Simulation summary

When N on O's site next to Sc on Hf's site in HfO2 (space group Pca21) (charge +2, at a 3-fold site of O, C1 symmetry, local vibrational mode: the only one) is calculated with HSE06 at r2SCAN's lattice (remark: its lab check passed, but had no case like this), the wave number within the harmonic approximation is 992 cm-1.
When the elementary step SiCl4* → SiCl3* + Cl* on the F-precovered (10.1 per nm²) Si-terminated RhSi(011) surface of MnP type, axes b < a < c (slab cell with a surface area of 1.58 nm²) is calculated with optB88-vdW//rev-vdW-DF2 (remark: the same calculation in rev-vdW-DF2 missed its lab check on clean surfaces' barriers; the layer has a lower arrangement that the search missed; the saddle has no imaginary mode on a rigid slab; the surface itself rearranges; counts from the reactant's rearranged layer; the top may be too high, as its layer is in a higher form than the reactant's; may include a further rebuilding of the surface; the saddle is mainly another motion than the bond's breaking), the E_a,app (from the gas-phase reactant) is 1.42 eV and the transition-state destabilization relative to the clean surface, both energies referenced to the gas (positive = less stable) is 1.09 eV.
We ran HSE06 on the point defect Nb_Al in zinc-blende aluminum monophosphide (space group F-43m) (each chemical potential set to the energy per atom of the pure element) (remark: a hybrid suits this metal reservoir poorly; not checked against measurements) and found that its formation energy with the Fermi level at midgap is 2.02 eV, its preferred defect charge q with the electron chemical potential at mid-gap is 0.00 e, its E_f(q = +2, E_F = E_VBM) is 0.68 eV, its E_f(q = +1, E_F = E_VBM) is 1.01 eV and its E_f(q = 0, E_F = E_VBM) is 2.02 eV.
We ran RPBE on rescaled r2SCAN geometries on interstitial Ar in TiC (space group Fm-3m) (another low site, Ar takes a site of C and pushes that atom out, Ar next to 6 Ti and 12 C, host C displaced off the lattice sites, 0.04 Å from the nearest ideal C site) (remark: not checked against measurements; the lowest interstitial has a host atom off its site, which may take a high barrier to reach) and found that its energy relative to the most stable r2SCAN site (Ar with 6 Ti and 4 C neighbors, host C displaced off the lattice sites) excluding zero-point energy is 0.10 eV.
We ran HSE06 on r2SCAN geometries on substitutional Mg on the Si site at a perfect screw dislocation in elemental silicon (space group Fd-3m) (Burgers vector 1/2⟨110⟩, line along ⟨110⟩, core structure: glide set, reconstructed with a double period, one defect per 15.4 Å of line) (remark: the same calculation in r2SCAN missed its lab check) and found that its defect–dislocation binding energy at E_F = E_V + 0.22 eV, positive for attraction is 1.50 eV and its defect–dislocation binding energy at E_F = E_V + 0.95 eV, positive for attraction is 1.04 eV.
When the Si(OSiH3)3-OH + H2O Si-O bond-cleavage step in water with CH3COOH help, on a cluster model of SiO2 (explicit solvation by 3 further H2O, 1 mol dm⁻³ etchant, by an associative mechanism) is calculated with ωB97M-V/C-PCM//B3LYP-D4 (remark: this method missed its lab check), the Gibbs free energy of the reactant complex relative to the separated reactants at 25 °C is 18.7 kJ/mol, the free energy of the Si–O bond-forming transition state TS1 relative to the isolated reactants at 25 °C is 56.0 kJ/mol, the ΔG(INT) vs. separated reactants (adduct, 25 °C) is 55.2 kJ/mol, the free energy at 25 °C of the transition state TS2 for Si–O cleavage with 2-fold H transfer relative to the reactants at infinite separation is 73.8 kJ/mol and the ΔG_PC relative to isolated reactants (T = 25 °C) is 23.4 kJ/mol.
When Y on Zr's site next to interstitial H in monoclinic ZrO2 (space group P21/c) (charge 0) is calculated with r2SCAN (remark: such values missed their lab check), the initial-state ΔBE(O 1s) vs. defect-free crystal (single atom at r = 5.1 Å from defect center) is 0.18 eV.
When an O atom (neighbours Zn at 2.00 Å (which has 5 O), Zn at 2.01 Å (4 O), In at 2.03 Å (4 O), Zn at 2.08 Å (4 O)) in amorphous In-Zn-O with In:Zn = 1:5 (quenched sample no. 6, free of defects, convolved with a 1 eV broadening function, energies calibrated on the observed peak of ZnO) is calculated with r2SCAN with a full core hole (remark: such values missed their lab check; a learned potential made the glass), the leading-edge position of the O K-edge XAS at σ_abs = 0.25 Mb is 531.41 eV, the centroid energy of the O K-edge absorption spectrum between 528 and 548 eV is 538.75 eV, the photon energy of the 1st of 4 absorption maxima at the oxygen K edge is 534.3 eV, the E_peak (O K-edge XAS, 2nd of 4 peaks) is 538.5 eV, the hν at O K-edge XAS peak 3 of 4 is 542.3 eV and the O K-edge XANES peak energy (peak 4 of 4) is 545.0 eV.
We ran rev-vdW-DF2 on parallel-stacked bilayer WS2 along the AbA BcB → AbA CaC sliding path (ε_xx = ε_yy = +2%, atomic planes listed from the bottom, A/B/C for anions and a/b/c for cations) (remark: not checked against measurements) and found that its peak shear stress between the layers is 497 MPa.
When the reaction Al(CH3)2Cl* → Al(CH3)2* + Cl* on Al/Sc-terminated Al3Sc(111) precovered with 10.3 Sc per nm² (1.16 nm² cell) is calculated with RPBE//rev-vdW-DF2 (remark: no saddle was found on the path), the E_a,app along the proposed path (gas-phase reactant as reference) is -2.24 eV.
We ran ωB97M-V//ωB97X-D3(BJ) on the gas-phase dissociative ionization e⁻ + BMe2Ph → BMe2 + Ph⁺ + 2 e⁻ (remark: not checked against measurements) and found that its thermochemical threshold at 0 K is 13.12 eV.
When Pb on Mg's site in MgO (space group Fm-3m) (charge +2, no free-carrier scattering, 1e20 defects/cm³) is calculated with PBEsol (partly with r2SCAN force constants) + T-matrix and Boltzmann transport (remark: the same calculation in r2SCAN missed its lab check on dopants that give free carriers), the mean phonon-defect scattering rate at 2 THz (mass perturbation only) is 17 ns⁻¹, the mean phonon-defect scattering rate at 3 THz (mass perturbation only) is 710 ns⁻¹, the mean phonon-defect scattering rate at 4 THz (mass perturbation only) is 130 ns⁻¹, the mean phonon-defect scattering rate at 6 THz (mass perturbation only) is 42 ns⁻¹, the mean phonon-defect scattering rate at 8 THz (mass perturbation only) is 25 ns⁻¹ and the mean phonon-defect scattering rate at 12 THz (mass perturbation only) is 20 ns⁻¹.
When the reaction H(surface) + 1/2 Br2(g) → Br(surface) + 1/2 H2(g) on diamond(100)-(2×1), with one H on each dimer atom, after replacing 7.9 H per nm² by Br (1.01 nm² cell) is calculated with RPBE//r2SCAN+rVV10 (remark: r2SCAN+rVV10 missed its lab check on metals), the mean reaction energy between zero coverage and this coverage is 0.82 eV.
We ran LAK on r2SCAN geometries on the 24 In atoms in amorphous In-Zn-O with In:Zn = 1:2 (sample 4, generated by quenching, no defect introduced) (remark: such values missed their lab check, which had only other elements; a learned potential made the glass) and found that its average magnitude of the ¹¹⁵In quadrupole coupling constant C_Q over all In atoms is 180 MHz, its mean indium-115 quadrupolar coupling magnitude C_Q for the 14 atoms with 5 oxygen nearest neighbours is 169 MHz and its mean indium-115 quadrupolar coupling magnitude C_Q for the 10 atoms with 6 oxygen nearest neighbours is 195 MHz.
When an O atom (bonded to 1 In and 3 Ga at 1.93 to 2.19 Å) in amorphous oxide with a metal composition of In:Ga:Zn = 1:4:1 (sample 5, generated by quenching, no defect introduced) is calculated with r2SCAN with semicore states (remark: such values missed their lab check; a learned potential made the glass), the oxygen-17 quadrupolar coupling C_Q is 1.53 MHz.
When near-interface V_O, amorphous Al2O3 on 1L MoS2 (a-Al2O3 side, 6.3 Å from interface 2, site with 3 Al nearest neighbors) is calculated with HSE06+D3(BJ) (remark: one site in one model; one charge is only metastable; includes a wider rearrangement of the stack; not converged with the cell's size; a lower structure may be missing; this method missed its lab check), the Fermi level at the +2/0 charge-state crossover, relative to the monolayer MoS2 VBM is 3.33 eV, the (+2/0) CTL below the CBM of monolayer MoS2 is -1.21 eV, the (+2/0) charge transition level above the VBM of amorphous Al2O3 is 4.17 eV and the thermodynamic transition level (+2/0), energy below the conduction band minimum of amorphous Al2O3 is 1.26 eV.
We ran PBEsol on an isolated Al adatom on a 1T-HfS2 monolayer (remark: the same calculation in r2SCAN+rVV10 missed its lab check on metal adatoms) and found that its ΔE_ads from the free atom (negative = exothermic) is -2.856 eV.
We ran HISS + one-dimensional multiphonon theory with HSE06 coupling on the Ag_Zn–V_O complex in zincite (zinc monoxide) (total magnetization (μB): 1 for q = 0, 0 for q = -1) (remark: one charge is never the lowest (negative U); near or past the s-wave limit, so it only shows fast capture; such values missed their lab check badly, and real capture can be far faster) and found that its electron capture cross section by direct multiphonon emission at room temperature for the defect in charge state 0 is 1.6e-13 cm².
We ran RPBE on Ta substituting for Cu at the Σ5 (310)[001] symmetric tilt grain boundary in θ-CuAl2 (GB solute coverage = 1.1 atoms nm⁻²) (remark: not checked against measurements; may include another fault beside the boundary; a lower, rearranged form isn't counted) and found that its ΔE_seg, most stable site, referenced to the like site in bulk CuAl2 (negative for binding) is -0.45 eV.
We ran ωB97X-D3(BJ) on the transition state of the gas-phase ligand exchange MoOCl3 + Zn(C2H5)2 → MoO(C2H5)Cl2 + Zn(C2H5)Cl (doublet path) and found that its imag. freq. (abs. value) is 73 cm-1, its Hirshfeld charge of the first reactant fragment is 0.07 e and its fragment spin population of reactant 1 is 1.00.
When an O atom (bonded to 4 In; 3.66 Å from the defect) at interstitial H (charge -1; as a hydroxyl; nearest metals Ga at 2.5 Å, In at 2.7 Å, In at 2.8 Å, In at 3.0 Å and In at 3.1 Å) in amorphous In-Ga-O with In:Ga = 2:1 is calculated with r2SCAN (remark: not checked against measurements; a learned potential made the glass; it may ionize in a larger cell; metals trap two of the electrons, and in HSE06 such forms are almost never as stable as charge +1; includes a lasting rearrangement of the glass; without the cell's charged background, about 0.2 eV higher per unit of positive charge; with the core hole its sign may differ), the initial-state chemical shift of the O 1s binding energy from its mean in the defect-free film is 0.38 eV and the initial-state ΔBE(O 1s) vs. the same atom without the defect is -0.02 eV.
We ran rev-vdW-DF2 on (CH3)3CNH2(ads) → (CH3)3CNH(ads) + H(ads) on Mo(110) at a PF3 precoverage of 3.6 nm⁻² (slab cell with a surface area of 1.12 nm²) (remark: this method missed its lab check on clean surfaces' barriers) and found that its reaction barrier measured from the adsorbed reactant is 0.86 eV and its transition-state destabilization relative to the clean surface, both energies referenced to the gas (positive = less stable) is -0.19 eV.
When the reaction Pt(CH3)3(Cp)* → Pt(CH3)3* + (Cp)* on Si-terminated PtSi(011) (axes b < a < c) precovered with 17.7 Pt per nm² (slab cell with a surface area of 1.58 nm²) is calculated with RPBE//rev-vdW-DF2 (remark: an adsorbed state may be short-lived; the barrier may be far too high, as the path may not begin at the reactant's lowest pose; the surface itself rearranges), the reaction barrier measured from the adsorbed reactant is 0.72 eV.
We ran a mean-field microkinetic model on optB88-vdW//rev-vdW-DF2 (worse than guessing on published processes) on thermal ALD of Ti5Si3 on Si/Ti-terminated Ti5Si3(0001) from Ti(CH3)Cl3, then SiH3Cl (doses: 10 Pa for 2 s then 100 Pa for 10 s, with 5 s purges) (remark: this model missed its lab check; growth from the precursor alone may be false; the model has no sink for the precursor's carbon, so any that stays limits growth; saturation is unsure, as dense layers rebuild the surface; no growth of Ti5Si3, with solid C favoured; that may be false, as this functional puts deposition too far uphill; not yet steady) and found that its net Si GPC at 200 °C is 0.00 atoms/nm² and its net Ti GPC at 200 °C is 0.00 atoms/nm².